Formula; Symmetry; Case; Method; Remark; ΔHf [eV atom⁻¹]; observed
Ti2SiGe; C2/m; -; PET-MAD-S 1.6 (machine-learned potential); -; -0.51; -
monoclinic Hf2SnS6; C2/m, #12; freestanding sheet, 1 layer; SevenNet-0+D3(BJ) (machine-learned potential); -; -1.23; -
orthorhombic AgBiS; Pnma, #62; -; PBE; -; -0.07; -
orthorhombic HfTiVN3; Imm2, #44; -; optB88-vdW; doubtful: it includes the strain energy of another functional's geometry; -1.88; -
α-MoB2; -; -; vdW-DF-cx; doubtful: it includes the strain energy of another functional's geometry; -0.33; formation enthalpy = -96.2 kJ/mol, or -0.332 eV/atom (hexagonal, 298 K)
monoclinic HfVSe4; P2/m, #10; freestanding sheet, 1 layer; PET-OMat-S (machine-learned potential); doubtful: it includes the strain energy of another functional's geometry; -0.96; -
L12 ScIn3; -; -; PBE; doubtful: it includes the strain energy of another functional's geometry; -0.29; -
monoclinic In3Al3AsP2Bi3; Cm, #8; -; PET-OMat-S+D3(BJ) (machine-learned potential); -; -0.03; -
tetragonal In3As2Sb; I-4m2, #119; -; PBE; doubtful: it includes the strain energy of another functional's geometry; -0.16; -
hexagonal YSc3B8; P6/mmm, #191; -; LDA; doubtful: it includes the strain energy of another functional's geometry; -0.81; -
orthorhombic HfSi3O8; Immm, #71; -; PBEsol; -; -2.87; -
In4GaSb2As3; Cm; -; PBEsol; -; -0.15; -
Ta3NbC4; C2/m; -; r²SCAN; -; -0.72; -
Ta2W2C3N; Fmm2; -; PBE; -; -0.43; -
rhombohedral Nb2Cd3Sb3P; R3m, #160; -; r²SCAN; -; 0.11; -
monoclinic ordered HfSi1.5Ge0.5N4; Cm, #8; -; SevenNet-l3i5 (machine-learned potential); -; -0.84; -